First-principles data

| crystal | space group | system | method | remark | result |
|---|---|---|---|---|---|
| trigonal Ga3P2As | P3m1, #156 | - | MACE-MPA-0 (machine-learned potential) | - | shear modulus (Hill average) 41.28 GPa; Young's modulus (Hill average) 105.2 GPa; elastic constant C11 138.3 GPa; elastic constant C12 50.36 GPa; elastic constant C13 43.47 GPa; elastic constant C33 146.2 GPa |
| In8P3As5 | Pm | Pm order with 46% unlike pairs | DFT-LDA | doubtful: it includes the strain energy of another functional's geometry | formation energy -0.20 eV per atom |
| trigonal TiSi2NbC4 | P3m1, #156 | -2.4% biaxial strain in the (0001) plane | RPBE | - | density of states within about 0.2 eV of the Fermi level 0.322 states/eV per atom |
| WVO4 | Cmmm | - | DFT (PBE) | - | density of states within about 0.2 eV of the Fermi level 0.443 states/eV per atom; spin polarisation near the Fermi level 58.92 %; largest spin moment on one atom 1.676 μB |
| rhombohedral elemental silver (Ag) | R-3m, #166 | - | PET-OMAD-S (machine-learned potential) | - | energy relative to the bcc structure -29.48 meV/atom |
| cubic perovskite yttrium orthoaluminate | - | - | DFT (PBEsol) | - | hole mass (harmonic mean over directions) 0.729 m_e |
| triclinic BiLi2AsF12 | P-1, #2 | - | PBE+D3 | - | computed smallest direct gap 2.748 eV |
| Pb2OF5 | C2/m | on the lattice of Sn2OF5 | DFT (PBEsol) | - | mean distance to the nearest neighbour 2.077 Å; mean distance from the Pb site to its first shell of neighbours 2.192 Å |